Computed values

| Formula | Symmetry | Case | Theory | Result |
|---|---|---|---|---|
| Y2TaNbO8 | P2 | at 8 GPa | DFT (r2SCAN) | longest Nb–neighbour distance in the first coordination sphere 1.955 Å; volume strain ε_V -4.505 % |
| Mo₅Nb₂Ti | Cm | -0.8% biaxial strain in the (001) plane | DFT (r2SCAN) | longest Nb–neighbour distance in the first coordination sphere 3.275 Å; ε_zz (z normal to the (001) plane) 0.752 % |
| Ruddlesden–Popper Nb₂SrLi₂O₇ | Cmcm | -1.5% uniaxial strain along [010] | DFT (PBEsol) | longest Nb–neighbour distance in the first coordination sphere 2.103 Å; average transverse strain 0.547 % |
| TaNb2N3 | Pmn21 | +0.8% biaxial strain in the (001) plane | DFT (r2SCAN) | longest Nb–neighbour distance in the first coordination sphere 2.248 Å; ε_zz (z normal to the (001) plane) -0.442 % |
| WNbS₃Te | Pm | +1% biaxial strain in the (001) plane | PBE+D3(BJ) | longest Nb–neighbour distance in the first coordination sphere 2.499 Å; ε_zz (z normal to the (001) plane) -0.289 % |
| ordered Ta₀.₇₅Nb₀.₂₅C | Cmmm | +1.5% uniaxial strain along [001] | DFT (PBE) | longest Nb–neighbour distance in the first coordination sphere 2.260 Å; average transverse strain -0.351 % |
| ordered Ta₀.₆Nb₀.₄N | Amm2 | +1% biaxial strain in the (001) plane | DFT (r2SCAN) | longest Nb–neighbour distance in the first coordination sphere 2.254 Å; ε_zz (z normal to the (001) plane) -0.540 % |
| NbZrP | Pnma | +1.2% biaxial strain in the (001) plane | DFT (PBEsol) | longest Nb–neighbour distance in the first coordination sphere 2.788 Å; ε_zz (z normal to the (001) plane) -0.724 % |
| Ti₃Nb₅N₈ | P2/m | -2% uniaxial strain along [010] | DFT (PBEsol) | longest Nb–neighbour distance in the first coordination sphere 2.213 Å; average transverse strain 0.640 % |
| PtNbSe₄ | P2/m | at 4 GPa | PBE+D3(BJ) | longest Nb–neighbour distance in the first coordination sphere 2.592 Å; volume strain ε_V -6.807 % |
| Nb₂NiS₅ | Cmcm | -2.25% biaxial strain in the (010) plane | PBE+D3(BJ) | longest Nb–neighbour distance in the first coordination sphere 2.717 Å; ε_zz (z normal to the (010) plane) 1.662 % |
| MoNbO₄ | C2/m | -2.4% biaxial strain in the (010) plane | DFT (r2SCAN) | longest Nb–neighbour distance in the first coordination sphere 2.087 Å; ε_zz (z normal to the (010) plane) 0.400 % |